Computed values

RbCaBr$_{2}$I [Pmma], using the CsCaBr$_{2}$I cell parameters by PBE → mean nearest-neighbor separation 3.094 Å, mean distance between the rubidium site and the 11 closest atoms 4.138 Å
TaMo$_{6}$ [Fmmm], +3% strain along the [010] axis, no transverse cell relaxation by PBE → mean nearest-neighbor separation 2.736 Å, shortest Mo nearest-neighbour distance 2.720 Å, longest Mo–X distance (X = first-shell neighbor) 3.280 Å